Computed values

r2SCAN+rVV10 gives a surface O atom (bonded to O and 2 Hf; level with the adsorbate-free surface's top heavy atom; one of 2 alike) beside reacted F2 (split into 2 × F (on Hf)) on bare m-HfO2(001) surface (θ = 0.95 nm⁻²) (remark: the surface is metastable, as it has a lower form; other products may be lower) a bond length O-O of 1.48 Å, a shortest bond length O-Hf of 2.09 Å and a longest bond length O-Hf of 2.25 Å.

DFT (PBEsol) predicts that rock-salt AlN co-doped with 25 at.% Ca and 25 at.% Ge (cation basis) (relaxed lattice parameters and positions (zero stress), one Al24Ca12Ge12N48 SQS, no configurational averaging) (remark: the same calculation in r2SCAN+rVV10 missed its lab check) has an energy relative to the wurtzite phase of 294.5 meV per formula unit.

r2SCAN+rVV10 predicts that a loss peak (mostly the O-H stretch of weakly hydrogen-bonded OH bonded to two Al) in the infrared difference spectrum (after less before, reacting groups only, field normal to the surface, 20 cm-1 line width) of the step O-SiMe3* + AlMe3 → O-AlMe2* + SiMe4 (earlier: SiMe3(NMe2) binds at O-H and loses NMe2 as HNMe2) on hydroxylated alpha-Al2O3 (0001) carrying 15.3 × 10¹⁴ bridging OH/cm² (A_cell = 1.4 nm²) (remark: such values missed their lab check in r2SCAN+rVV10; the product may have lower forms) has a harmonic wavenumber of 3889 cm-1.

DFT (r2SCAN) gives mode I cleavage on (101) in Al2Cu (space group I4/mcm, tetragonal) (C16 phase, cleavage between adjacent Al layers, interlayer spacing 1.20 Å) a density of broken bonds of 52.2 per nm² and a longitudinal elastic stiffness along the plane's normal of 177 GPa.

r2SCAN on r2SCAN+rVV10 geometries gives an F atom (bonded to Al of the surface) of the adsorbed product of the step WF6 → WF5* + F* on Al(111) (clean surface) (θ = 0.91 nm⁻²) (remark: the product may have lower forms) a Bader charge of F (ground state) of -0.87 e, a Bader charge of F (with the core hole, counting its charge) of -0.07 e and an adsorbate's gain of Bader electrons with the core hole (which overstates the charge transfer) of 0.36.

DFT-LDA gives AlN (wurtzite), Mg content 8.33% and Hf content 8.33% of cation sites ((0001) film, biaxial strain ε = +2%, one Al40Mg4Hf4N48 quasirandom cell, lowest-lying unconstrained +P to −P path found, 48 f.u.) (remark: not checked against measurements) a switching barrier of 70.4 meV per formula unit.

rev-vdW-DF2 gives the reaction HfHCp(NH)Cl* → HfH(NH)Cl* + (Cp)* on Hf/N-terminated HfN(100) (remark: this method missed its lab check; a much lower path may exist) an activation barrier from the adsorbed reactant of 1.58 eV.

PW6B95-D3(BJ)//ωB97X-D3(BJ) predicts that the gas-phase ligand exchange Rh(hfac)(CO)2 + SiH(CH3)3 → RhH(CO)2 + Si(CH3)3(OC(CF3)(CHC(CF3)(O))) (hfac: hexafluoroacetylacetonate) (remark: not checked against measurements) has a reaction enthalpy at 298 K of 82.7 kJ/mol.